| Formula | Space group | Case | Method | DOS within ~0.4 eV of E$_F$ [states/eV per atom] |
|---|---|---|---|---|
| monoclinic Al2 Ga3 N2 P2 Sb1 | Cm, No. 8 | - | MS2 | 0.095 |
| ScHfZr6 | Amm2 | V substituting for Hf, 1 in 4 | v2-sregTM | 1.041 |
| L12 TaCo3 | Pm-3m | Mo substituting for Ta, 1 in 8 | SCAN+rVV10 | 0.740 |
| monoclinic Al1 As3 Ga7 N5 | Cm, No. 8 | neutral point defect V$_{As}$ (site 3 of 3), 32-atom host supercell | hybrid DFT (HSE06) | 0.098 |
| SrCaAuSi3 | Fmmm | - | DFT (PBEsol) | 0.239 |
| rhombohedral Co1 Rh2 Sc4 Zn1 | R$\bar{3}$m, No. 166 | point defect La$_{Sc}$ (next to 1 Co, 4 Rh, 6 Sc and 3 Zn), sublattice concentration 1/16 | MS0 | 0.516 |
| trigonal Al1 Lu1 Pd1 | P31m, No. 157 | point defect Ni$_{Pd}$ (6-fold site), sublattice concentration 1/9 | r2SCAN+rVV10 | 0.590 |
| hexagonal Al3 Nb2 Rh1 | P6$_3$/mmc, No. 194 | - | DFT (PBEsol) | 0.579 |